* amorphous InGaZnO4 of low density (5.24 g/cm³), H atom (neighbours Zn at 1.73 Å (which has 3 O), In at 1.90 Å (4 O); nearest O at 2.63 and 2.94 Å) at an O vacancy with one H 2.3 Å away (charge +1; as H on metal; the missing O was bonded to 1 In, 1 Ga and 1 Zn; the metals nearest to the vacant site are In at 2.1 Å, Zn at 2.4 Å, Ga at 3.3 Å, In at 3.5 Å and Zn at 3.7 Å): r2SCAN meta-GGA (remark: such values missed their lab check, which had only other elements; a learned potential made the glass; includes a lasting rearrangement of the glass) C_Q(²H) 0.049 MHz, EFG asymmetry parameter η 0.46
* amorphous oxide with a metal composition of In:Ga:Zn = 3:1:1, H atom (neighbours Ga at 1.63 Å (which has 3 O), In at 1.94 Å (3 O); nearest O at 2.64 and 2.77 Å) at an O vacancy holding two H (charge 0; as two H on metals; the missing O was bonded to 2 In and 1 Ga; nearest metals In at 1.8 Å, Ga at 2.0 Å, In at 2.9 Å, Zn at 3.1 Å and In at 3.3 Å): HSE06 on r2SCAN geometries (remark: such values missed their lab check, which had only other elements; a learned potential made the glass; includes a lasting rearrangement of the glass) C_Q(²H) 0.079 MHz, EFG asymmetry parameter η 0.20